| compound | case | functional | remark | result |
|---|---|---|---|---|
| clean (110) surface of tungsten | reaction MoCl5 → MoCl4* + Cl* at a full inhibitor layer of benzoic acid (bound by PhCOOH → C7H5O2* + ½ H2; 2.0 per nm²), less one molecule per cell,, surface cell area 1.48 nm², p = 10 Pa | transition-state theory on rev-vdW-DF2//r²SCAN+rVV10 | not checked against measurements; from a constrained structure, not a true saddle; the product can fall back, so it assumes a further step that takes 1 s; with estimated vibrations | log10 of the net rate per site in s⁻¹, ignoring competing reactions (250 °C) 1.9; log10 of the net rate per site in s⁻¹, ignoring competing reactions (400 °C) 1.6; log10 of the net rate per site in s⁻¹, ignoring competing reactions (550 °C) 1.5 |
| (101) surface of α-cristobalite SiO2 at a coverage of 4.9 OCH3 nm⁻² | HfCl4 adsorbed, surface cell area 1.63 nm² | transition-state theory on HSE06-D3(BJ)//r²SCAN+rVV10 | not checked against measurements | Arrhenius activation energy of molecular desorption (250 °C) 0.95 eV; log10 of the rate constant of molecular desorption in s⁻¹ (150 °C) 5.8; log10 of the rate constant of molecular desorption in s⁻¹ (250 °C) 8.0; log10 of the rate constant of molecular desorption in s⁻¹ (350 °C) 9.4; log10 of the rate constant of molecular desorption in s⁻¹ (450 °C) 10.4 |
| clean TiN(100) surface | reaction [C4H9S]* + Mo(CO)6 → [C4H9S]Mo(CO)5* + CO at a full inhibitor layer of butanethiol (bound by BuSH → C4H9S* + ½ H2; 5.6 per nm²), less one molecule per cell,, surface cell area 1.78 nm² | r²SCAN+rVV10 | not checked against measurements; an unconfirmed saddle; the reference layer relaxed to a lower form | transition-state energy (relative to the separated reactants) 2.22 eV; activation barrier (from the adsorbed state) 2.62 eV |
| monoclinic HfO2(-111) chlorinated to 2.3 Cl/nm² at terminal sites and 6.9 Cl/nm² at bridging sites | reaction Ru(tmm)(CO)3 → Ru(tmm)(CO)2* + CO (Ru(tmm)(CO)3 = tricarbonyl(trimethylenemethane)ruthenium), surface cell area 1.31 nm² | r²SCAN+rVV10 | this method missed its lab check on barriers; includes the strain of a crowded layer | activation barrier (from the adsorbed state) 1.90 eV; transition-state energy (relative to the separated reactants) 1.39 eV |
| O-precovered Ru(0001) (θ = 0.25 ML, hcp hollows, 2×2 structure) | tetrakis(dimethylamido)hafnium adsorbed on a full inhibitor layer of aniline (bound by aniline → C6H6N* + ½ H2; 4.0 per nm²), surface cell area 1.76 nm² | rev-vdW-DF2//r²SCAN+rVV10 | not checked against measurements | molecular adsorption energy (negative if bound) -0.61 eV |
| bare Cu(111) | tricarbonyl(trimethylenemethane)ruthenium adsorbed on a full inhibitor layer of (dimethylamino)dimethyl(octyl)silane (bound by SiMe2(nOct)(NMe2) → SiC12H28N* + ½ H2; 1.3 per nm²), 1.48 nm² cell | rev-vdW-DF2//r²SCAN+rVV10 | not checked against measurements | molecular adsorption energy (negative if bound) -0.51 eV |
| Mo native oxide, modeled as a-MoO3 with 4.1 OH/nm² | reaction [C2H5O]* + Ru(tmm)(CO)3 → [C2H5O]Ru(tmm)(CO)2* + CO (Ru(tmm)(CO)3 = tricarbonyl(trimethylenemethane)ruthenium) at a full inhibitor layer of ethanol (bound by EtOH + OH* → C2H5O* + H2O; 3.4 per nm²), surface cell area 1.46 nm² | r²SCAN+rVV10 | not checked against measurements; one patch of a glass that a learned potential made | reaction energy (from the separated reactants to the separated products) 1.30 eV |
| bare WC(0001) with W termination | tetrakis(ethylmethylamido)hafnium adsorbed, surface cell area 0.88 nm² | transition-state theory on rev-vdW-DF2//r²SCAN+rVV10 | not checked against measurements; a lower, reacted state exists; crowded by its periodic images | Arrhenius activation energy of molecular desorption (250 °C) 3.58 eV; log10 of the rate constant of molecular desorption in s⁻¹ (150 °C) -18.4; log10 of the rate constant of molecular desorption in s⁻¹ (250 °C) -10.2; log10 of the rate constant of molecular desorption in s⁻¹ (350 °C) -4.7; log10 of the rate constant of molecular desorption in s⁻¹ (450 °C) -0.8 |
| clean (110) surface of molybdenum | reaction C6H17N2Si* → CH2* + C5H15N2Si* at a full inhibitor layer of bis(dimethylamino)dimethylsilane (bound by SiMe2(NMe2)2 → SiC6H17N2* + ½ H2; 2.0 per nm²), surface cell area 1.54 nm² | transition-state theory on optB88-vdW//r²SCAN+rVV10 | r2SCAN+rVV10 missed its lab check on layers' densities and losses; with estimated vibrations | Arrhenius activation energy of the forward reaction (250 °C) 0.26 eV; log10 of the rate constant of the forward reaction in s⁻¹ (250 °C) 10.3; log10 of the forward rate per site in s⁻¹, ignoring the reverse reaction (250 °C) 10.3 |
| amorphous WO3 with 4.1 OH per nm² (a model of tungsten's native oxide), carrying the product of O-H* + Mo(NMe2)4 → O-Mo(NMe2)3* + HNMe2 | reaction Mo(NMe2)3* + H2 → MoH(NMe2)2* + HNMe2, surface cell area 1.46 nm², p = 10 Pa | transition-state theory on r²SCAN+rVV10 | not checked against measurements; one patch of a glass that a learned potential made; the precursor's own reaction is doubtful | log10 of the rate constant of desorption of the gaseous product in s⁻¹ (250 °C) 8.0; log10 of the reaction probability per collision (250 °C) -11.5 |
| a-Al2O3 (7.2 OH/nm²) | reaction C8H11O2Si* + H* → C6H6 + C2H6O2Si* at a full inhibitor layer of trimethoxy(phenyl)silane (bound by SiPh(OMe)3 + H* → SiC8H11O2* + CH4O; 1.8 per nm²), surface cell area 1.11 nm² | transition-state theory on optB88-vdW//r²SCAN+rVV10 | r2SCAN+rVV10 missed its lab check on layers' densities and losses; one patch of a glass that a learned potential made; the slab has a lower form; with estimated vibrations | log10 of the rate constant of the forward reaction in s⁻¹ (250 °C) -0.1 |
| a-Ta2O5 at 4.7 OH nm⁻² with surface-bound O-Ru(EtCp)* from the Ru(EtCp)(dmpd) + O-H* ligand-exchange step with Hdmpd elimination | H2 adsorbed, surface cell area 1.27 nm², p = 10 Pa | transition-state theory on ωB97M-V//r²SCAN+rVV10 | not checked against measurements; a bond of the adsorbed molecule is much longer than in the gas; one patch of a glass that a learned potential made; the precursor's own reaction is doubtful; the slab has a lower form | log10 of the equilibrium fractional coverage by the intact molecule, ignoring reactions (250 °C) -5.7 |